r2SCAN run on Ge1 Ru3 Y2 (R-3m) finished: average Bader charge of Y = 1.57 e, average Bader charge of Ru = -0.88 e, average Bader charge of Ge = -0.50 e
r2SCAN run on Sc6Pd5Si (Cmmm) finished: average Bader charge of Sc = 1.59 e, average Bader charge of Pd = -1.58 e, average Bader charge of Si = -1.61 e